When Mg17Zn12 intermetallic [I-43m] is calculated with DFT-r2SCAN, the shear modulus G is 16 GPa and the elastic modulus (E) is 45 GPa. We ran r2SCAN+rVV10 on Ba32OTe31 [R3m] and found that its shear modulus G is 18 GPa and its elastic modulus (E) is 45 GPa. We ran DFT-PBEsol on Pd8InB (palladium indium boride) [P-3m1] and found that its shear modulus G is 54 GPa and its elastic modulus (E) is 148 GPa. We ran DFT-PBEsol on Re4CN [P-6m2] and found that its shear modulus G is 241 GPa and its elastic modulus (E) is 608 GPa. We ran DFT-r2SCAN on Ba4Sr3IClF12 [P-6] and found that its shear modulus G is 20 GPa and its elastic modulus (E) is 54 GPa. When Zr6Pd16Ga7 intermetallic [Fm-3m] is calculated with DFT-r2SCAN, the shear modulus G is 59 GPa and the elastic modulus (E) is 158 GPa. We ran DFT-r2SCAN on Li3CoSn2O8 (lithium cobalt tin oxide) [P-1] and found that its shear modulus G is 52 GPa and its elastic modulus (E) is 131 GPa. We ran DFT-r2SCAN on LaInN2 (lanthanum indium nitride) [Pnma] and found that its shear modulus G is 65 GPa and its elastic modulus (E) is 169 GPa.